formula  symmetry  case  theory  result  measured
PtSbTe  P213  -  the bands' velocities (r²SCAN, with PBEsol's spin-orbit correction)  plasma energy in r2SCAN, with any correction for spin-orbit coupling 3.84 eV  -
Th2O(PO4)2  Cmce  -  HSE06  theoretical band gap 6.95 eV  -
Ca2SeBr2  P-3m1  -  HSE06+D3  formation energy -2.29 eV/atom  -
MgSiO3  P-1  -  r²SCAN  theoretical band gap 5.22 eV  MgSiO3 (enstatite, Pbca): band gap = 8.8 eV (300 K, normal-incidence specular reflectance)
SrPd8Cu4  I4/mmm  (321) face  r²SCAN  surface energy 1.56 J/m2  -
NiRh3  P63/mmc  (0001) surface  r²SCAN  work function 5.02 eV  -
LiNb2O5  P1  -  r²SCANh, of the electrons alone, at long wavelengths  refractive index 2.491; birefringence 0.636  -
ScMn2Al5  I4/mmm  -  r²SCAN  formation energy -0.39 eV/atom  -